Calculated properties

When the S_O defect in TlKO2 [R-3m] (1 out of 26) is calculated with BLYP, the theoretical width of the largest electronic gap close to EF is 0.982 eV and the theoretical highest occupied to lowest unoccupied eigenvalue gap is 0.982 eV.
We ran r2SCAN0 on the Si_As defect (site 2 of 3) in ordered AlP0.25As0.75 [P3m1] (1 out of 12) (remark: doubtful) and found that its total magnetization of the cell is 0.000 Bohr magnetons and its largest local magnetic moment (spin contribution) is 0.000 Bohr magnetons.
We ran r2SCAN+rVV10 on FeTi10Sb5 [C2] and found that its electronic density of states near the Fermi level (within about 0.4 eV) is 0.857 states/eV per atom, its spin polarization P close to the Fermi level is 2.92 % and its largest local magnetic moment (spin contribution) is 2.508 Bohr magnetons.
We ran vdW-DF2 on Ag2ThNa2Se4 [C2/m] and found that its theoretical lowest direct bandgap is 1.071 eV.
When IrCo7Ge8 [R3] is calculated with DFT-PBEsol, the mean atomic volume is 12.3 A^3/atom.
We ran DFT (r2SCAN) on the (100) Pd2GdSi surface [Pnma] (11.0 Å slab) and found that its E_vac − EF is 4.43 eV.
We ran DFT-PBEsol on the (110) GaCoRuMn surface [F-43m] (6.1 Å slab) and found that its E_vac − EF is 4.70 eV.
When CuPt3Pd3Co4Fe [Pm] is calculated with PBEsol+DMFT, the largest long-lived d-shell local moment in the paramagnetic state is 2.803 Bohr magnetons and the largest instantaneous d-electron local moment is 2.960 Bohr magnetons.
When Bi3Sc5S [P63/mcm] is calculated with hybrid DFT (HSE06), the electronic density of states near the Fermi level (within about 0.4 eV) is 0.588 states/eV per atom, the VRH shear modulus G is 44.82 GPa, the E_Hill is 113.1 GPa, the stiffness matrix element C11 is 155.2 GPa, the stiffness matrix element C12 is 59.89 GPa and the stiffness matrix element C13 is 39.85 GPa.
When the (110) surface of AgAuSn [F-43m] (6.8 Å film) is calculated with DFT-PBEsol, the specific surface energy is 0.82 J m-2.
We ran hybrid DFT (HSE06) on the Zr_Pt defect in Cu3Au-type Pt3Ti (Zr doping level: 16.7%) and found that its electronic density of states near the Fermi level (within about 0.4 eV) is 0.564 states/eV per atom.
We ran DFT (r2SCAN) on the neutral V_Zn defect in GaCr3Zn2Se8 [R-3m] (28-atom supercell) (remark: not the ground state) and found that its mean outward relaxation of the nearest neighbours around the defect is -0.024 angstrom and its maximum atomic displacement in the host lattice is 0.133 angstrom.
We ran PET-OMat-S (machine-learned potential) on Ag2SbTe2Se [Cmc21] and found that its formation energy from the elements is -0.06 eV per atom.
When the (100) MnTiSb surface [P4/nmm] (4.1 Å slab) is calculated with DFT (r2SCAN), the E_vac − EF is 4.03 eV.
When a (010) film of KLi2Sb (about 14 Å thick (on the ordered crystal's own axes)) is calculated with DFT (r2SCAN), the electron affinity χ is 1.65 eV.
We ran hybrid DFT (HSE06) on CuNi2Ag3Al2 [Pmm2] and found that its mean atomic volume is 14.2 A^3/atom.